Simulation summary

SiGeO4 [Cmmm], (100) surface, 6.1 Å film
functional: revPBE
ionization potential: 7.97 eV